First-principles data

Q: What does HSE06 give for Cr2B9P13 (space group R3m)?
A: The energy of formation is -0.36 eV/atom.

Q: What does r2SCAN give for the strontium calcium aluminum nitride SrCa2Al2N4 (space group Cc)?
A: The energy of formation is -1.28 eV/atom.

Task: estimate the r2SCAN result for the V-Co-Cu compound VCo3Cu (space group R-3m).
Answer: energy of formation -0.01 eV/atom

Q: What does r2SCAN give for the terbium nitride Tb6N5 (space group P-3m1) (non-spin-polarized)?
A: The energy of formation is -1.76 eV/atom.

Q: What does r2SCAN+rVV10 give for the copper indium selenide CuIn3Se5 (space group P21)?
A: The energy of formation is -0.59 eV/atom.

Task: estimate the rev-vdW-DF2 result for paraguanajuatite (bismuth(III) selenide).
Answer: energy of formation -0.38 eV/atom
Experimentally, it has a formation enthalpy of -145.5 kJ/mol (298.15 K).

Task: estimate the r2SCAN result for AgBiO3 (space group Pnn2).
Answer: energy of formation -0.59 eV/atom

Q: What does HSE06 give for TlTi2P3O12 (space group R-3c)?
A: The energy of formation is -2.57 eV/atom.

Task: estimate the HSE06 result for Al2Cu2TeSe3 (space group C2).
Answer: energy of formation -0.72 eV/atom

Task: estimate the r2SCAN result for the niobium selenide Nb2Se (space group P4/nmm).
Answer: energy of formation -0.62 eV/atom

Q: What does r2SCAN give for Ni6RuZn (space group P-6m2)?
A: The energy of formation is 0.00 eV/atom.

Q: What does r2SCAN+U give for olivine-type MnCaGeO4?
A: The energy of formation is -2.42 eV/atom.

Q: What does r2SCAN give for the Ba-Pd compound Ba3Pd2 (space group R-3)?
A: The energy of formation is -0.50 eV/atom.

Q: What does r2SCANh give for the lanthanum copper gallium oxide La7Cu8GaO16 (space group C2/m)?
A: The energy of formation is -2.35 eV/atom.

Task: estimate the r2SCAN result for Cs2MgAuAs (space group Cmcm).
Answer: energy of formation -0.64 eV/atom

Q: What does r2SCAN give for the scandium nickel boride Sc3Ni7B2 (space group R-3m)?
A: The energy of formation is -0.54 eV/atom.

Task: estimate the r2SCAN result for Sn2GeO6 (space group P21/c).
Answer: energy of formation -1.82 eV/atom

Q: What does r2SCAN give for Na6VO4(O2)2 (space group P21/m)?
A: The energy of formation is -1.70 eV/atom.

Task: estimate the r2SCAN result for the La-Ir-Zn compound La3Ir2Zn (space group Pnma).
Answer: energy of formation -0.66 eV/atom

Task: estimate the r2SCAN+U result for RbPbBiF6 (space group Cm).
Answer: energy of formation -2.69 eV/atom

Task: estimate the r2SCAN+rVV10 result for V16Mo16O87Se (space group Cm).
Answer: energy of formation -2.18 eV/atom

Q: What does r2SCAN+rVV10 give for Cd6ZnSb2Te4 (space group C2/c)?
A: The energy of formation is -0.32 eV/atom.

Q: What does r2SCAN give for the Sr-Ca-Rh-Pd compound Sr3Ca3RhPd2 (space group P-62m)?
A: The energy of formation is -0.43 eV/atom.

Task: estimate the r2SCAN result for PaNF (space group R-3m).
Answer: energy of formation -2.86 eV/atom

Task: estimate the r2SCAN result for Hf3Si3SbAs2 (space group C2/m).
Answer: energy of formation -0.65 eV/atom

Task: estimate the r2SCAN result for the cesium lead sulfide Cs2PbS3 (space group P-1).
Answer: energy of formation -0.94 eV/atom

Task: estimate the PBEsol result for the Y-Pd-Al-Sn compound Y2Pd4AlSn (space group P4/mmm).
Answer: energy of formation -0.88 eV/atom

Q: What does BEEF-vdW give for the Nd-Sc-Ni compound NdScNi (space group Pnma)?
A: The energy of formation is -0.29 eV/atom.

Task: estimate the r2SCAN result for KC3ON4H (space group C2/c) (no spin).
Answer: energy of formation -0.47 eV/atom

Task: estimate the r2SCAN result for the scandium niobium silicide Sc3Nb2Si3 (space group P63/mcm).
Answer: energy of formation -0.78 eV/atom

Q: What does r2SCAN+rVV10 give for the lead tin tantalum sulfide PbSnTa2S4 (space group P3m1)?
A: The energy of formation is -0.92 eV/atom.

Q: What does HSEsol give for Bi8Ge6O25 (space group P1)?
A: The energy of formation is -1.45 eV/atom.